First-principles data

* amorphous In-Ga-Zn oxide (In:Ga:Zn = 2:1:1), O atom (bonded to 2 In and 1 Ga; 2.75 Å from the defect) at an O vacancy holding one H (charge +1; as H on metal; the missing O was bonded to 2 Ga and 1 Zn; nearest metals Ga at 1.8 Å, Zn at 1.9 Å, Ga at 2.6 Å, Ga at 2.7 Å and Ga at 3.7 Å): HSE06 on r2SCAN geometries (remark: such values missed their lab check; a learned potential made the glass) C_Q (e²qQ/h) of ¹⁷O 5.47 MHz
* amorphous InGaZnO4 of low density (4.75 g/cm³), O atom (bonded to 1 In and 2 Zn at 1.86 to 2.03 Å), defect-free, quenched sample 4: LAK on r2SCAN geometries (remark: such values missed their lab check; a learned potential made the glass) C_Q (e²qQ/h) of ¹⁷O 4.85 MHz